Within DFT (LDA), Cu2Te (P-3m1, #164) is found to have a total magnetic moment per atom of 0.0 μ_B/atom. Within r2SCAN+rVV10, NiNb3F18 (R-3, #148) is found to have a cell volume per atom of 13 Å³/atom. Na5Cu3Ti4O12 (C2/m, #12) was studied in DFT-r2SCAN, where its theoretical smallest direct band-gap energy E_g,dir equals 1.64 eV. V2NiPt5 (P4/mmm, #123) was studied in DFT-r2SCAN, where its shear modulus G equals 112 GPa and its Young's modulus (Y) equals 291 GPa. In4W6N9 (P-62m, #189) was studied in r2SCAN+rVV10, where its total magnetic moment per atom equals 0.0 μ_B/atom. Within r2SCAN+rVV10, B2AsP (Pmc21, #26) is found to have an incompressibility of 157 GPa. The (111) surface of pyrochlore Sn2Ta2O7 was studied in r2SCAN+rVV10 (remark: may be polar), where its surface formation energy equals 1.5 J m-2. Within DFT-r2SCAN, Ni3Cu2Be4Bi (P4/nmm, #129) is found to have a crystal density of 7.62 g/cm^3, an E_coh of 4.18 eV/atom and an electronic DOS g(E_F) of 0.377 per eV per atom.